Simulation summary

crystal; symmetry; method; result
Hf6AuSb2; P-62m, hexagonal; r2SCAN; "5d-projected electron count per Hf site in the occupied bands 3.2; hafnium 5d band centre (filled states only, Fermi level at zero) -2.03 eV; 5d-projected electron count per Au site in the occupied bands 9.3; gold 5d band centre (filled states only, Fermi level at zero) -6.18 eV; 5s-projected electron count per Sb site in the occupied bands 1.4; antimony 5s band centre (filled states only, Fermi level at zero) -10.66 eV"
NiAuBi3; C2/m, monoclinic; r2SCAN; "6p-projected electron count per Bi site in the occupied bands 3.2; bismuth 6p band centre (filled states only, Fermi level at zero) -3.24 eV"
Ho6Zn23; Fm-3m, cubic; r2SCAN; "CIELAB lightness L* 81; CIE 1976 a* coordinate 0.00; b* value 1; C*ab 1"
K2CeAcSe4; P2/m, monoclinic; r2SCAN+rVV10; magnitude of the Ce spin magnetic moment with spin-orbit coupling 1.01 Bohr magnetons
Ba8IrAgAu2; P2/m; r2SCAN; "average atomic basin volume of barium from Bader analysis 44.2 Å^3; average atomic basin volume of iridium from Bader analysis 50.2 Å^3; average atomic basin volume of silver from Bader analysis 56.5 Å^3; average atomic basin volume of gold from Bader analysis 55.7 Å^3"
Li2ZnFe(PO4)2; P21/m, monoclinic; r2SCAN+U; largest sphere-integrated spin magnetic moment 3.45 Bohr magnetons
LaRh2P; Cmcm, orthorhombic; r2SCAN; "elastic constant C11 211 GPa; elastic constant C12 113 GPa; elastic constant C13 112 GPa; elastic constant C22 186 GPa; elastic constant C23 111 GPa; elastic constant C33 218 GPa"
Y2TiNbSi2; P-4m2, tetragonal; r2SCAN; ΔEf -0.72 eV atom⁻¹
RbTlGeSe2S; C2/m, monoclinic; r2SCAN+rVV10 shifted to the HSE06 gap; "refractive index in the long-wavelength limit 2.42; ion-clamped dielectric constant 5.86; n at 589 nm 2.66; Δn (long-wavelength limit) 0.206; birefringence (λ = 589 nm) 0.258; direct optical absorption onset E_onset at 1 μm⁻¹ 2.62 eV"
C3H16N6O2S3; C2/c, monoclinic; r2SCAN+SOC; "valence-band spin splitting 0.00 meV; k-linear spin-splitting coefficient of the valence band 0.00 eV Å; conduction-band spin splitting 0.00 meV; spin-splitting parameter α of the conduction band 0.00 eV Å"
NbVF6; P-1, triclinic; r2SCAN+U; "4d-projected electron count per Nb site in the occupied bands 2.5; band center ε_4d − E_VBM of occupied Nb states -5.56 eV; 3d-projected electron count per V site in the occupied bands 3.3; band center ε_3d − E_VBM of occupied V states -1.44 eV; 2p-projected electron count per F site in the occupied bands 5.6; band center ε_2p − E_VBM of occupied F states -6.99 eV"
ScWCr4; F-43m; r2SCAN; "mean atoms-in-molecules (AIM) charge on Sc 1.49 e; mean atoms-in-molecules (AIM) charge on W -0.54 e; mean atoms-in-molecules (AIM) charge on Cr -0.24 e"
C16H13BrN2O2; P-1, triclinic; r2SCAN+rVV10 shifted to the HSE06 gap; "refractive index in the long-wavelength limit 1.77; ion-clamped dielectric constant 3.12; n at 589 nm 1.81; Δn (long-wavelength limit) 0.164; birefringence (λ = 589 nm) 0.183; νd 27"
K6ZnO4; P63mc, hexagonal; r2SCAN; "electric field gradient Vzz at Zn -0.52 ×10²¹ V/m²; zinc electric field gradient (EFG) asymmetry parameter 0.00; unsigned quadrupole coupling constant (QCC) of Zn 1.55 MHz; highest ν_NQR(Zn) 0.464 MHz"
CuSn(SO4)2; P-1, triclinic; r2SCAN+U; "mean atoms-in-molecules (AIM) charge on Cu 1.40 e; mean atoms-in-molecules (AIM) charge on Sn 1.60 e; mean atoms-in-molecules (AIM) charge on S 4.06 e; mean atoms-in-molecules (AIM) charge on O -1.39 e"
TiNiB; Cmcm; r2SCAN; "closest B–B contact distance 1.75 Å; nearest-neighbour Ni–B distance 2.18 Å; nearest-neighbour Ti–B distance 2.34 Å"
Rb4Cd3SnBr12; Im-3m, cubic; r2SCAN+rVV10; "mean atoms-in-molecules (AIM) charge on Rb 0.89 e; mean atoms-in-molecules (AIM) charge on Cd 1.08 e; mean atoms-in-molecules (AIM) charge on Sn 1.24 e; mean atoms-in-molecules (AIM) charge on Br -0.67 e"
TaV5Mn6; Cmmm, orthorhombic; r2SCAN; atomic volume 13.5 Å³/atom
HfZr2Ni3PdAs4; Pm; r2SCAN; "plasma frequency 1.00 eV; RMS Fermi velocity 2.09 ×10⁵ m/s; electrical resistivity times electron MFP 112 ×10⁻¹⁶ Ω m²; minimum plasma energy ħω_p 0.74 eV; largest principal plasma frequency 1.13 eV; figure of merit ρλ along the optimal transport axis 80.1 ×10⁻¹⁶ Ω m²"
Sr2Rh3CuZn4; P-4m2, tetragonal; r2SCAN; "CIELAB lightness L* 80; CIE 1976 a* coordinate 0.00; b* value 5; C*ab 5"
Ra2US4; Pbam, orthorhombic; r2SCAN+rVV10; "nearest-neighbour U–S distance 2.65 Å; nearest-neighbour Ra–S distance 3.18 Å"
RuPtAg; P4/nmm, tetragonal; r2SCAN; "elastic constant C11 425 GPa; elastic constant C12 86.1 GPa; elastic constant C13 141 GPa; elastic constant C33 266 GPa; elastic constant C44 74.6 GPa; elastic constant C66 69.3 GPa"
LaSc2Cu2Ga2; R-3m, rhombohedral; r2SCAN; atomic volume 20.2 Å³/atom
ordered Ta0.5Nb0.5; P21/m, monoclinic; r2SCAN; ΔEf 0.00 eV atom⁻¹
TaNb4V; P-3m1, trigonal; r2SCAN; "real part ε1 of the complex permittivity for 633 nm light -5.5; ε″(633 nm) 19"
AgFeO3; R-3; HSE06; calculated direct band gap 0.51 eV
Ca5Pd6Ge6; Im-3m; r2SCAN; "elastic constant C11 148 GPa; elastic constant C12 45.6 GPa; elastic constant C44 41.3 GPa"
Ba3Pt2Zn4; C2/m; r2SCAN; "plasma frequency 3.14 eV; RMS Fermi velocity 4.00 ×10⁵ m/s; electrical resistivity times electron MFP 22.3 ×10⁻¹⁶ Ω m²; minimum plasma energy ħω_p 2.33 eV; largest principal plasma frequency 3.70 eV; figure of merit ρλ along the optimal transport axis 17.2 ×10⁻¹⁶ Ω m²"
LaRh2Al9; P6/mmm, hexagonal; r2SCAN; "unscreened Drude plasma frequency ħω_p 2.38 eV; lowest plasmon frequency 15.09 eV; quasi-static Q_LSPR (−ε1/ε2) at 633 nm 0.12; fraction of incident sunlight absorbed by an opaque specimen 41 %; visible light transmittance of a 10 nm film 15 %; spectral extent of optical hyperbolicity 0.00 eV"
AcAlPuO6; P312, trigonal; HSE06; calculated electronic band gap 2.66 eV
NpSi; Cmcm, orthorhombic; r2SCAN; "interband ε2 at 0.5 eV 54; interband ε2 at 0.75 eV 38; interband ε2 at 1 eV 29; interband ε2 at 1.25 eV 25; interband ε2 at 1.5 eV 21; interband ε2 at 2 eV 16"
Ba3Pd4As4; C2/m, monoclinic; r2SCAN; "interband ε2 at 3 eV 7.8; interband ε2 at 5 eV 7.2"